Simulation summary

## (101)-oriented alpha-cristobalite SiO₂ with 4.9 Q3 Si-OH surface sites per nm², gain peak (mostly the O-H stretch of hydrogen-bonded OH bonded to Si; the higher in wavenumber of 2 such) in the infrared difference spectrum (after less before, reacting groups only, field normal to the surface, 20 cm-1 line width) of the step Hf-O-H* + AlMe3 → Hf-O-AlMe2* + CH4 (earlier: HfCl4 binds at O-H and loses Cl as HCl, then H2O replaces the grafted group's Cl with OH, releasing HCl (three times)), A_cell = 1.6 nm²
r2SCAN+rVV10 results
remark: not checked against measurements; the product may have lower forms
IR intensity increase ΔI per cell, as one line of the same peak height: 130 km/mol

## transition state of the gas-phase protolysis TaCp(CO)4 + CH3OH → Ta(CH3O)(CO)4 + CpH, along the singlet reaction coordinate
ωB97X-D3(BJ) results
abs(ν_imag): 992 cm⁻¹
sum of Hirshfeld charges on the atoms of the first reactant: 0.02 e

## cubic BAs [F4̄3m, No. 216], nearest-neighbor Be_B–Hᵢ pair, charge 0, atom: Be with 1 H at 1.40 Å and 4 As at 2.10 to 2.44 Å, part of the defect
HSE06 ΔSCF on r2SCAN geometries results
remark: such values missed their lab check, which had only other elements; one k-point can split like atoms by about 0.3 eV
Be 1s XPS chemical shift vs. Be on the B site (q = -1): 1.26 eV

## amorphous oxide of In and Ga in the atomic ratio 1:1, Ga atom (bonded to 5 O at 1.81 to 2.11 Å), defect-free, melt-quenched sample 7
r2SCAN with semicore states results
remark: such values missed their lab check; a learned potential made the glass
NQCC C_Q for Ga-71: -34.1 MHz

## gas-phase addition MoO₂(acac)2 + NH₃ -> Mo(NH₂O)(acac)2(OH), where acac is acetylacetonate, acac: acetylacetonate
transition-state theory with Eckart tunneling on PW6B95-D3(BJ)//ωB97X-D3(BJ) results
remark: not checked against measurements; needs a change of spin, so may be far slower; may be far slower at low pressure; a path in another spin may be far faster
common logarithm of the limiting high-pressure second-order rate constant in cm³/(molecule·s) at 100 °C via the triplet pathway: -52.3
common logarithm of the limiting high-pressure second-order rate constant in cm³/(molecule·s) at 200 °C via the triplet pathway: -44.1
common logarithm of the limiting high-pressure second-order rate constant in cm³/(molecule·s) at 300 °C via the triplet pathway: -38.7
common logarithm of the limiting high-pressure second-order rate constant in cm³/(molecule·s) at 400 °C via the triplet pathway: -34.9

## the gas-phase ligand exchange WH3(O)F + BH3 → WH4(O) + BH2F
collision-limit rate theory on CCSD(T)//ωB97X-D3(BJ) results
remark: not checked against measurements; no saddle was found, and the real rate may be far lower
log10 of an upper limit on the rate constant (cm³ molecule⁻¹ s⁻¹) at 100 °C in the high-pressure limit: -15.3
log10 of an upper limit on the rate constant (cm³ molecule⁻¹ s⁻¹) at 200 °C in the high-pressure limit: -13.8
log10 of an upper limit on the rate constant (cm³ molecule⁻¹ s⁻¹) at 300 °C in the high-pressure limit: -12.9
log10 of an upper limit on the rate constant (cm³ molecule⁻¹ s⁻¹) at 400 °C in the high-pressure limit: -12.2

## the gas-phase dissociative electron attachment e⁻ + ZrF4(NCMe) → ZrF4⁻ + MeCN, NCMe: acetonitrile
CCSD(T)//ωB97X-D3(BJ) results
remark: not checked against measurements
reaction threshold energy from thermochemistry at 0 K: 0.22 eV

## aqueous cleavage of the Zn-O bond of Zn(OH)(H₂O)₂-OZn(OH)(H₂O)₂ (a cluster model of an oxide of In, Ga, Zn or Sn, such as IGZO or ITO) by oxalic acid, microsolvated by 3 extra waters, 1 mol/L etchant, metal binds the entering ligand first
ωB97M-V/SMD//B3LYP-D4 results
remark: this method missed its lab check; no saddle was found, so a constrained structure stands in for it; includes the metal's uptake of water; the metal may hold too few waters; forms with a further bridge, which can be much lower, were left out
electronic energy of transition state 2, where the zinc–oxygen bond forms, relative to infinitely separated reactants: -155.6 kJ/mol